DFT results

formula & symmetry & system & functional & remark & result \\
\hline
In3Te2S2 & C2/m, #12 & - & MACE-MPA-0 (machine-learned potential) & - & GH 17.94 GPa; polycrystalline Young's modulus (Hill) 46.73 GPa; Poisson's ratio νH in the Hill approximation 0.302; isotropic aggregate VP 3.334 km s⁻¹; transverse acoustic velocity vT in polycrystalline form 1.775 km s⁻¹; Debye temperature derived from elastic moduli 195.3 K \\
AgNCO & R3m, #160 & - & vdW-DF2 & without LO-TO splitting & highest phonon wavenumber at q = 0 (without LO–TO splitting) 2115 1/cm \\
Cu3AsSe4 & P-43m, #215 & - & MS2 & - & density of states within about 0.2 eV of the Fermi energy 0.362 states/eV per atom \\
GaAlN2 & Cm & -1.6% biaxial strain in the (001) plane & DFT-LDA & - & electron effective mass m* 0.27 mₑ \\